formula, space group, case, functional, remark, result
4H-SiC, P63mc, "Ag on Si's site, 4H polytype, charge -1, spin 1, on the hexagonal site of Si, about C3v symmetry, nucleus: Ag with 4 C at 2.13 to 2.15 Å, part of the defect, 2.14 Å from the atom with the most spin", PBEsol on HSE06 geometries, -, Voronoi spin population of the atom 0.343 electrons
m-HfO2, -, "(W_Hf–V_O) defect complex, charge -2, spin 1, on the O site with 3 Hf at a mean 2.08 Å, about C1 symmetry, nucleus: Hf with 6 O at 2.07 to 2.40 Å and 1 W at 2.77 Å, 2.77 Å from the atom with the most spin", PBEsol on HSE06 geometries, the ground state is unsure, Voronoi spin population of the atom 0.126 electrons
hexagonal La2O3, P-3m1, "Ge on La's site next to N on O's site, charge +3, spin 1/2, on the O site with 4 La at a mean 2.39 Å, about C1 symmetry, nucleus: La with 7 O at 2.32 to 2.85 Å and 1 N at 2.86 Å, 2.86 Å from the atom with the most spin", DD-PBE0 on HSE06 geometries, -, Voronoi spin population of the atom 0.004 electrons
HfZrO4 (hafnium zirconium oxide), #7, "(N_O–Sr_Hf) defect complex, polar orthorhombic phase, Hf and Zr in alternate (001) planes, charge +2, spin 1/2, on the O site with 2 Hf and 1 Zr at a mean 2.11 Å, about C1 symmetry, nucleus: Hf with 7 O at 2.01 to 2.35 Å and 1 N at 2.65 Å, 2.65 Å from the atom with the most spin", r2SCAN on HSE06 geometries, -, Voronoi spin population of the atom 0.001 electrons
zinc-blende GaAs, -, "Au_Ga, charge 0, spin 1, about C3v symmetry, nucleus: Ga with 4 As at 2.43 to 2.45 Å, 4.12 Å from the atom with the most spin, mean of 3 alike", r2SCAN on HSE06 geometries, the ground state is unsure; sensitive to the k-mesh, Voronoi spin population of the atom 0.001 electrons
wurtzite AlN, -, "(Ge_Al–Sc_Al) defect complex, charge 0, spin 1/2, about C1 symmetry, nucleus: N with 2 Al at 1.84 to 1.86 Å, 1 Ge at 1.89 Å and 1 Sc at 2.08 Å, 1.89 Å from the atom with the most spin", r2SCAN on HSE06 geometries, this charge is never the stable one, Voronoi spin population of the atom 0.110 electrons
diamond cubic Si, Fd-3m, "Bi on Si's site next to C on Si's site, charge 0, spin 1/2, about C3v symmetry, nucleus: Si with 4 Si at 2.33 to 2.36 Å, 6.46 Å from the atom with the most spin, mean of 3 alike", DD-PBE0 on HSE06 geometries, -, Voronoi spin population of the atom 0.016 electrons
monoclinic ZrO2, -, "(Y_Zr–H_i) defect complex, charge -1, spin 1/2, about C1 symmetry, nucleus: Zr with 7 O at 2.08 to 2.26 Å, 3.24 Å from the atom with the most spin", DD-PBE0 on HSE06 geometries, this charge is never the stable one, Voronoi spin population of the atom 0.158 electrons
zinc-blende SiGe, F-43m, "Pd on Si's site, an ordered alloy, charge +1, spin 1/2, about C3v symmetry, nucleus: Si with 4 Ge at 2.40 Å, 5.99 Å from the atom with the most spin, mean of 3 alike", hybrid DFT (HSE06), sensitive to the k-mesh, Voronoi spin population of the atom 0.014 electrons; integrated s spin density inside the atomic PAW sphere 0.001 electrons; p-projected spin magnetization within the atom's PAW sphere 0.005 electrons
low quartz (SiO2), -, "(Hf_Si–S_O) defect complex, charge +1, spin 1/2, about C1 symmetry, nucleus: Si with 3 O at 1.60 Å and 1 S at 2.13 Å, 2.13 Å from the atom with the most spin", PBEsol on HSE06 geometries, -, Voronoi spin population of the atom 0.009 electrons